Computed values

We ran optB86b-vdW on a 6-layer stack of WS2 in AbA BcB CaC AbA CaC AbA stacking (stacking sequence read from the bottom up, capital letters denote anions) (remark: not checked against measurements) and found that its van der Waals gap between the facing atomic planes of layers 1 and 2 from the bottom is 3.067 Å, its van der Waals gap between the facing atomic planes of layers 2 and 3 from the bottom is 3.066 Å, its van der Waals gap between the facing atomic planes of layers 3 and 4 from the bottom is 3.065 Å, its van der Waals gap between the facing atomic planes of layers 4 and 5 from the bottom is 3.066 Å and its van der Waals gap between the facing atomic planes of layers 5 and 6 from the bottom is 3.068 Å.
When AbA-BcB-AbA-BcB-CaC-BcB-stacked 6L WSe2 (stacking sequence read from the bottom up, capital letters denote anions) is calculated with optB86b-vdW (remark: not checked against measurements; sensitive to the choice of valence shells), the van der Waals gap between the facing atomic planes of layers 1 and 2 from the bottom is 3.196 Å, the van der Waals gap between the facing atomic planes of layers 2 and 3 from the bottom is 3.196 Å, the van der Waals gap between the facing atomic planes of layers 3 and 4 from the bottom is 3.198 Å, the van der Waals gap between the facing atomic planes of layers 4 and 5 from the bottom is 3.196 Å and the van der Waals gap between the facing atomic planes of layers 5 and 6 from the bottom is 3.196 Å.
When AbbA BaaB AbbA BaaB-stacked 4-layer GaSe (stacking sequence read from the bottom up, capital letters denote anions) is calculated with rev-vdW-DF2 (remark: not checked against measurements; sensitive to the choice of valence shells), the van der Waals gap between the facing atomic planes of layers 1 and 2 from the bottom is 3.253 Å, the van der Waals gap between the facing atomic planes of layers 2 and 3 from the bottom is 3.246 Å and the van der Waals gap between the facing atomic planes of layers 3 and 4 from the bottom is 3.253 Å.